## CdSnAs2 (R-3m), neutral Cd interstitial, 28-atom cell, from the pure elements
r2SCAN results
defect formation enthalpy ΔH_f: 0.78 eV

## NbW2S6, neutral S vacancy (next to 2 Nb and 1 W) in a sheet, 27-atom cell, from the pure elements
MACE-MPA-0 (machine-learned potential) results
defect formation enthalpy ΔH_f: 2.67 eV

## aluminium selenide (Cc, #9), neutral Se vacancy (V_Se) (site 2 of 3), 30-atom supercell, Al-rich conditions
WC results
remark: doubtful: it includes the strain energy of another functional's geometry
defect formation enthalpy ΔH_f: 1.93 eV

## full-Heusler LiPd2Ge, neutral Ge vacancy (V_Ge), 32-site supercell, all Δμ = 0 relative to the elemental phases
LDA results
remark: doubtful: it includes the strain energy of another functional's geometry
defect formation enthalpy ΔH_f: 2.59 eV

## HfGe2SiO8 (P2, #3), neutral Ge vacancy (V_Ge) (site 1 of 2), 24-site supercell, all Δμ = 0 relative to the elemental phases
RPBE results
remark: doubtful: it includes the strain energy of another functional's geometry
defect formation enthalpy ΔH_f: 9.20 eV

## GaAl5P6 (Pm, #6), neutral interstitial P (P_i), 24-site supercell, all Δμ = 0 relative to the elemental phases
PBEsol+D3(BJ) results
remark: doubtful: it includes the strain energy of another functional's geometry
defect formation enthalpy ΔH_f: 3.25 eV

## Cu2InAlO4 (P-3m1, #164), neutral O vacancy (V_O) (next to 1 Cu), 32-site supercell, all Δμ = 0 relative to the elemental phases
SevenNet-l3i5 (machine-learned potential) results
defect formation enthalpy ΔH_f: 3.81 eV

## GeSb2Se2Te2 (R3m, #160), neutral Te vacancy (V_Te) (3-fold site), 28-site supercell, all Δμ = 0 relative to the elemental phases
PBE results
remark: doubtful: it includes the strain energy of another functional's geometry
defect formation enthalpy ΔH_f: 1.38 eV

## Bi2O2S (P-3m1), neutral Bi interstitial, 30-atom cell, from the pure elements
PET-OMat-S (machine-learned potential) results
defect formation enthalpy ΔH_f: 4.08 eV

## Ga2PAs (P3m1, #156), neutral As vacancy (V_As), 36-site supercell, all Δμ = 0 relative to the elemental phases
PBEsol results
defect formation enthalpy ΔH_f: 2.66 eV

## LiCuO (Cmme, #67), neutral antisite Li on the Cu sublattice (Li_Cu), 24-site supercell, all Δμ = 0 relative to the elemental phases
r2SCAN+D3(BJ) results
remark: doubtful: it includes the strain energy of another functional's geometry
defect formation enthalpy ΔH_f: -1.73 eV

## Mg2SnSiN4 (I-4, #82), neutral Si vacancy (V_Si), 32-site supercell, all Δμ = 0 relative to the elemental phases
PET-OMat-S (machine-learned potential) results
defect formation enthalpy ΔH_f: 11.32 eV

## Nb5Se4 (I4/m, #87), neutral Nb vacancy (V_Nb) (12-fold site), 27-atom supercell, Nb-rich conditions
LAK results
remark: doubtful: it includes the strain energy of another functional's geometry
defect formation enthalpy ΔH_f: 1.23 eV

## SnSiGe2 (R3m), neutral Ge interstitial, 28-atom cell, from the pure elements
rSCAN results
remark: doubtful: it includes the strain energy of another functional's geometry
defect formation enthalpy ΔH_f: 2.99 eV

## GeSi2 (Imm2), neutral H interstitial, 30-atom cell, Si-rich
PET-OMat-S (machine-learned potential) results
defect formation enthalpy ΔH_f: 1.27 eV

## GeSi5N8 (I-4, #82), neutral H interstitial (H_i), 56-site supercell, all Δμ = 0 relative to the elemental phases
PBEsol+D3 results
remark: doubtful: it includes the strain energy of another functional's geometry
defect formation enthalpy ΔH_f: 2.71 eV

## ZrNi4Zn (F-43m, #216), neutral antisite Zn on the Ni sublattice (Zn_Ni), 24-site supercell, all Δμ = 0 relative to the elemental phases
PET-OMat-S (machine-learned potential) results
defect formation enthalpy ΔH_f: 0.20 eV

## K4PtGeF12 (P-3m1, #164), neutral H interstitial (H_i), 36-site supercell, all Δμ = 0 relative to the elemental phases
SevenNet-0+D3(BJ) (machine-learned potential) results
defect formation enthalpy ΔH_f: -0.61 eV

## GeSi2N4 (P21/m, #11), neutral Ge vacancy (V_Ge), 28-site supercell, all Δμ = 0 relative to the elemental phases
LDA results
remark: doubtful: it includes the strain energy of another functional's geometry
defect formation enthalpy ΔH_f: 9.79 eV

## TiMo2SiC4 (P3m1, #156), neutral Mo vacancy (V_Mo) (site 3 of 4), 48-site supercell, all Δμ = 0 relative to the elemental phases
PBEsol results
defect formation enthalpy ΔH_f: 2.67 eV

## WGeSi (I4mm), neutral Ge vacancy, 27-atom cell, from the pure elements
PBE results
defect formation enthalpy ΔH_f: 1.67 eV

## IrCu (P-6m2, #187), neutral Cu vacancy (V_Cu), 36-atom supercell, Ir-rich conditions
vdW-DF-C09 results
remark: doubtful: it includes the strain energy of another functional's geometry
defect formation enthalpy ΔH_f: 2.22 eV

## Ga3AsN2 (Cmc21, #36), neutral interstitial Ga (Ga_i), 36-site supercell, all Δμ = 0 relative to the elemental phases
SevenNet-l3i5 (machine-learned potential) results
defect formation enthalpy ΔH_f: 2.89 eV

## scandium tantalate (Cmmm, #65), neutral Sc vacancy (V_Sc), biaxially strained by -3% in the (100) plane (tetragonal {110}), cell of 24 atoms, relative to the elemental phases
SevenNet-0 (machine-learned potential) results
defect formation enthalpy ΔH_f: 12.15 eV

## Hf3Ti2Ga3 (P63/mcm), neutral Hf-on-Ti antisite, 32-atom cell, from the pure elements
r2SCAN results
remark: doubtful: it includes the strain energy of another functional's geometry
defect formation enthalpy ΔH_f: 0.37 eV

## L21 NbRu2Al, neutral antisite Nb on the Ru sublattice (Nb_Ru), 32-site supercell, all Δμ = 0 relative to the elemental phases
PET-MAD-S 1.6 (machine-learned potential) results
defect formation enthalpy ΔH_f: 2.36 eV

## ZrN (Cmcm), neutral Zr vacancy, under +2.25% of biaxial strain in the (10-10) plane, 32-atom cell, Zr-rich
PET-OMat-S (machine-learned potential) results
defect formation enthalpy ΔH_f: 4.12 eV

## C15 ZrMn2 (Fd-3m, #227), neutral antisite Zr on the Mn sublattice (Zr_Mn), 24-atom supercell, Zr-rich conditions
SevenNet-l3i5 (machine-learned potential) results
defect formation enthalpy ΔH_f: 1.23 eV

## WMoSSe3 (P3m1, #156), neutral S vacancy (V_S), 24-site supercell, all Δμ = 0 relative to the elemental phases
PBE+D3(BJ) results
defect formation enthalpy ΔH_f: 3.78 eV

## half-Heusler NiMnSb (F-43m, #216), neutral Sb vacancy (V_Sb), 24-site supercell, all Δμ = 0 relative to the elemental phases
PBEsol results
defect formation enthalpy ΔH_f: 4.22 eV

## Ru3IrO8 (C2/m, #12), neutral Ru vacancy (V_Ru) (site 2 of 2), 24-site supercell, all Δμ = 0 relative to the elemental phases
PBE results
remark: doubtful: it includes the strain energy of another functional's geometry
defect formation enthalpy ΔH_f: 3.99 eV

## Zr3WMo2N6 (P1, #1), neutral antisite W on the Mo sublattice (W_Mo) (site 2 of 2), 36-site supercell, all Δμ = 0 relative to the elemental phases
PET-OMAD-S (machine-learned potential) results
defect formation enthalpy ΔH_f: 0.60 eV